Computed values

| Formula | Symmetry | Case | experiment | Method | Remark | Result |
|---|---|---|---|---|---|---|
| 4H-SiC | P63mc | +3% biaxial strain in the (0001) plane, other dimensions held | unstrained SiC (4H, P63mc): hole mass = 1 m_e (density-of-states) | PBE | - | harmonic mean of the directional hole effective masses 0.521 m_e; energy relative to the unstrained structure 32.22 meV/atom; average of the two in-plane principal stresses (tension taken as positive) 15.42 GPa |
| monoclinic HfN$_{2}$OZr | Cm | - | - | r²SCAN | - | harmonic mean of the directional hole effective masses 0.907 m_e |
| AgH4AsO4 | P2/m | - | - | PBE+D3(BJ) | - | harmonic mean of the directional hole effective masses 1.380 m_e |
| trigonal Na$_{2}$OS | P31m | - | - | mBJ | doubtful | harmonic mean of the directional hole effective masses 4.978 m_e |
| ferroelectric LiNbO3 | R3c | +6.75% shear strain between [1-100] and [0001] | - | PBE | doubtful | harmonic mean of the directional hole effective masses 3.329 m_e |
| Hf3Si3N8 | Pm | - | - | PBE | doubtful | harmonic mean of the directional hole effective masses 1.527 m_e |
| monoclinic MoS$_{3}$SeW | Cm | - | - | LDA | - | harmonic mean of the directional hole effective masses 0.730 m_e |
| monoclinic NbO$_{5}$Ta | P2$_{1}$/m | biaxial ε$_{∥}$ = +1.6%, (001) plane | - | PBEsol | - | harmonic mean of the directional hole effective masses 2.243 m_e |
| orthorhombic CrNbO$_{4}$ | Cmcm | in the CrVO$_{4}$ lattice | - | r²SCAN | doubtful | harmonic mean of the directional hole effective masses 2.763 m_e |
| tetragonal ordered Zr$_{0.5}$Ti$_{0.5}$O$_{2}$ | P4/nbm | - | - | PBE | doubtful | harmonic mean of the directional hole effective masses 2.779 m_e |
| rhombohedral CdGeO$_{6}$SiZn | R3 | ε = +3% along [0001], all other strain components zero | - | PBEsol | doubtful | harmonic mean of the directional hole effective masses 2.247 m_e |
| monoclinic MgNiO$_{2}$ | C2/m | - | - | r²SCAN | not the ground state | harmonic mean of the directional hole effective masses 1.855 m_e; largest on-site spin moment 1.657 μB |
| rhombohedral ordered Mg$_{0.4}$Zn$_{0.6}$O | R3m | biaxial ε$_{∥}$ = -1.5%, (11-20) plane | - | PBEsol | - | harmonic mean of the directional hole effective masses 0.751 m_e; energy relative to the unstrained structure 3.805 meV/atom; average of the two in-plane principal stresses (tension taken as positive) -3.214 GPa |
| trigonal Al$_{2}$MgO$_{6}$Si | P-3m1 | biaxial ε$_{∥}$ = -3%, (0001) plane | - | PBEsol+D3(BJ) | - | harmonic mean of the directional hole effective masses 1.192 m_e; energy relative to the unstrained structure 25.15 meV/atom; average of the two in-plane principal stresses (tension taken as positive) -14.42 GPa |
| orthorhombic O$_{10}$Ta$_{3}$V | Amm2 | biaxial ε$_{∥}$ = -0.8%, (001) plane | - | PBEsol | doubtful | harmonic mean of the directional hole effective masses 2.825 m_e |
| tetragonal As$_{2}$CdSi | I-42d | in the ZnSiAs$_{2}$ lattice | - | GLLB-SC | - | harmonic mean of the directional hole effective masses 0.277 m_e |